Formula; Symmetry; Case; Method; Remark; Result; lab value
Al2AgNaS4; I-4; -; DFT-r2SCAN; -; lowest q = 0 optical phonon frequency ν_opt (minus sign if imaginary) 59.83 cm^-1; -
Sc6As2PSe3; C2/m; -1.2% uniaxial strain along [100]; DFT-PBEsol; without LO-TO splitting; highest-frequency Γ mode without LO–TO splitting 327 cm^-1; -
FePbO3; Pm-3m; -; WC; -; magnetic moment per atom 0.72 Bohr magnetons per atom; -
Nb2Ge; P4/nmm; -; rev-vdW-DF2; -; enthalpy of formation -0.38 eV atom⁻¹; -
GaInTi6; P-6m2; -; MACE-MPA-0 (machine-learned potential); -; V/N 17.3 Å3/atom; -
AsP7; P1; -; RPA@r2SCAN; -; enthalpy of mixing ΔH_mix with respect to pure Cmce phosphorus and Cmce arsenic 15.01 meV/atom; -
WTa5; P-3m1; at a pressure of 4 GPa; DFT-r2SCAN; -; density of states within about 0.2 eV of the Fermi energy 1.075 states/eV per atom; -
delafossite YCuO2; R-3m; -; DFT-r2SCAN; -; "lattice parameter a 3.530 Å; lattice constant c 17.07 Å; density 4.991 g/cc; mean NN distance 1.933 Å; mean Y–neighbor distance (6 nearest neighbors) 2.282 Å"; a = 3.533, c = 17.136 Å (delafossite)